## Pb5SrS6 in C2/m, at a pressure of 1.5 GPa
PET-OMAD-S (machine-learned potential) results
lowest optical phonon at the zone centre (negative if imaginary): 48.86 cm⁻¹

## MgNaRbO2 in C2/c, +3% biaxial (001) strain at constant perpendicular cell length
r²SCAN+D3(BJ) results
remark: without LO-TO splitting
top optical phonon: 543 cm⁻¹

## Cd3PbSeTe3 in Pmm2
r²SCAN results
volume: 36 Å³ per atom

## Al4Ti2Sc in I4/mmm
TM results
energy of formation: -0.4 eV per atom

## CrMgCl6 in R-3
HSE results
bulk modulus: 28 GPa

## Al5P2As3 in I-4m2, at a pressure of 3 GPa
LDA results
calculated smallest direct gap: 1.419 eV

## Al3Co2Fe4Si3 in Imm2
TM results
remark: doubtful: it includes the strain energy of another functional's geometry
energy of formation: -0.6 eV per atom

## Mo3SSe5 in P3m1
GFN1-xTB (tight binding) results
remark: doubtful: it relaxed to a cell whose proportions differ from the given one's by over 8%; without LO-TO splitting
top optical phonon: 302 cm⁻¹